DFT results

4H-SiC, Ti_Si–Cl_C pair, 4H polytype, charge 0, spin 1/2, on the quasi-cubic site of C and the quasi-cubic site of Si, about Cs symmetry, nucleus: C with 3 Si at 1.84 to 1.87 Å and 1 Ti at 1.96 Å, 1.96 Å from the atom with the most spin
functional: DFT-HSE06
remark: the ground state is unsure
carbon-13 contact hyperfine coupling: -9.11 MHz
¹³C anisotropic hyperfine parameter b (A∥ = a + 2b): 0.75 MHz
Voronoi atomic spin population ρ: -0.012 electrons
integrated s spin density inside the atomic PAW sphere: -0.002 electrons
local p-channel spin population (PAW-sphere projection): -0.015 electrons

diamond (C), Pd_C defect, charge -2, spin 1, about C3v symmetry, nucleus: C with 4 C at 1.54 to 1.56 Å, 2.97 Å from the atom with the most spin, mean of 3 alike
functional: DD-PBE0 on HSE06 geometries
carbon-13 contact hyperfine coupling: 5.25 MHz
¹³C anisotropic hyperfine parameter b (A∥ = a + 2b): -0.48 MHz
Voronoi atomic spin population ρ: 0.015 electrons